## Zr2TaC2N (space group P3m1), (11-20) surface, 4.8 Å film
r²SCAN+SOC results
near-Fermi-level density of states (DOS, window half-width ≈ 0.2 eV): 0.363 states/eV per atom

## MgNi₂Si₂ (space group I4/mmm, no. 139), (100) surface, film 7.6 angstroms in thickness
r²SCAN results
near-Fermi-level density of states (DOS, window half-width ≈ 0.2 eV): 0.480 states/eV per atom

## Nb₂CSb (space group R-3m, no. 166), (11-20) surface, film 9.8 angstroms in thickness
MS-PBEl results
near-Fermi-level density of states (DOS, window half-width ≈ 0.2 eV): 0.669 states/eV per atom

## Li2CuSn2, (001) film, about 10 Å thick
r²SCAN results
near-Fermi-level density of states (DOS, window half-width ≈ 0.2 eV): 0.483 states/eV per atom

## Ti₂Ta₄Nb (space group P-1, no. 2)
r²SCAN+D3(BJ)-ATM results
near-Fermi-level density of states (DOS, window half-width ≈ 0.2 eV): 1.313 states/eV per atom

## Ti₂VMo₂ (space group R-3m, no. 166)
PBEsol results
near-Fermi-level density of states (DOS, window half-width ≈ 0.2 eV): 1.276 states/eV per atom
Voigt–Reuss–Hill shear modulus: 53.32 GPa
VRH Young's modulus: 145.9 GPa
elastic stiffness c11: 249.4 GPa
elastic stiffness c12: 155.4 GPa
elastic stiffness c13: 142.0 GPa

## Ag₂GaAl₆ (space group C2/m, no. 12), (100) surface, film 12.7 angstroms in thickness
r²SCAN-L results
near-Fermi-level density of states (DOS, window half-width ≈ 0.2 eV): 0.442 states/eV per atom

## Ag2GaAl4 (space group R-3m)
r²SCAN results
remark: doubtful
near-Fermi-level density of states (DOS, window half-width ≈ 0.2 eV): 0.297 states/eV per atom

## Y₄TaN₅ (space group I4, no. 79), (110) surface, film 5.3 angstroms in thickness
PBEsol results
near-Fermi-level density of states (DOS, window half-width ≈ 0.2 eV): 0.570 states/eV per atom

## TiTaMo₄ (space group Cmmm, no. 65)
v2-sregTM results
near-Fermi-level density of states (DOS, window half-width ≈ 0.2 eV): 0.585 states/eV per atom

## TaNiGa (space group P-62m, no. 189), (10-10) surface, film 5.4 angstroms in thickness
r²SCAN+rVV10 results
near-Fermi-level density of states (DOS, window half-width ≈ 0.2 eV): 0.936 states/eV per atom

## TiRhCu₂ (space group I4/mmm, no. 139), (100) surface, film 3.6 angstroms in thickness
rVV10 results
near-Fermi-level density of states (DOS, window half-width ≈ 0.2 eV): 0.880 states/eV per atom

## NiSi, (001) film, about 8 Å thick, with Pt for the outermost Ni
r²SCAN results
near-Fermi-level density of states (DOS, window half-width ≈ 0.2 eV): 0.350 states/eV per atom

## Zr₂TiSi₂ (space group P4/mbm, no. 127), (100) surface, film 3.4 angstroms in thickness
HISS results
near-Fermi-level density of states (DOS, window half-width ≈ 0.2 eV): 0.650 states/eV per atom

## ScPdAg (space group I4mm, no. 107), (100) surface, film 8.5 angstroms in thickness
r²SCAN results
remark: doubtful
near-Fermi-level density of states (DOS, window half-width ≈ 0.2 eV): 0.461 states/eV per atom

## CoNi₂Al₄ (space group R-3m, no. 166), (0001) surface, film 12.9 angstroms in thickness
PBEsol results
near-Fermi-level density of states (DOS, window half-width ≈ 0.2 eV): 0.196 states/eV per atom

## Ni₂Se₃ (space group R-3c, no. 167), (10-11) surface, film 7.5 angstroms in thickness
AM05 results
near-Fermi-level density of states (DOS, window half-width ≈ 0.2 eV): 0.736 states/eV per atom

## SrCuSn₂, thin (001)-oriented layer, approx. thickness 9 Å, Al instead of the outermost Sn
optPBE-vdW results
near-Fermi-level density of states (DOS, window half-width ≈ 0.2 eV): 0.476 states/eV per atom

## Ag₃In (space group I4/mmm, no. 139), (100) surface, film 6.2 angstroms in thickness
v2-sregTM results
near-Fermi-level density of states (DOS, window half-width ≈ 0.2 eV): 0.330 states/eV per atom

## PtNiSi (space group P4/nmm, no. 129), (100) surface, film 12.4 angstroms in thickness
PBEsol results
near-Fermi-level density of states (DOS, window half-width ≈ 0.2 eV): 0.319 states/eV per atom

## Ni₅Ge, thin (100)-oriented layer, thickness t ≈ 11 Å
LDA results
near-Fermi-level density of states (DOS, window half-width ≈ 0.2 eV): 1.565 states/eV per atom
spin polarization near EF: -22.61 %
maximum local spin moment: 0.166 μB

## ordered W₀.₅Mo₀.₅Pt₂ (space group P4/mmm, no. 123), (110) surface, film 7.8 angstroms in thickness
r²SCAN results
near-Fermi-level density of states (DOS, window half-width ≈ 0.2 eV): 0.823 states/eV per atom

## TiV₂Mo (space group Fm-3m, no. 225), (110) surface, film 4.3 angstroms in thickness
LDA results
near-Fermi-level density of states (DOS, window half-width ≈ 0.2 eV): 1.611 states/eV per atom

## YPt₂Al (space group P6₃/mmc, no. 194)
PBEsol results
near-Fermi-level density of states (DOS, window half-width ≈ 0.2 eV): 0.502 states/eV per atom
Voigt–Reuss–Hill shear modulus: 52.56 GPa
VRH Young's modulus: 140.5 GPa
elastic stiffness c11: 219.9 GPa
elastic stiffness c12: 133.7 GPa
elastic stiffness c13: 97.11 GPa